Calculated properties

Crystal & Case & Theory & Remark & C_Q (e²qQ/h) of ⁶⁷Zn [MHz] \\
\hline
a-InGaZnO$_{4}$ model prepared by cooling at 270 K/ps & Zn atom (bonded to 4 O and 1 H; to 4 O without the defect; 1.71 Å from the defect) at interstitial H (charge -1; as H on metal; nearest metals Zn at 1.7 Å, Zn at 1.7 Å, Zn at 2.4 Å, Zn at 2.5 Å and Zn at 3.0 Å) & HSE06 on r²SCAN geometries & such values missed their lab check; a learned potential made the glass; usually not the lowest form at this charge; the sign means little, as η is near 1 & -21.7 \\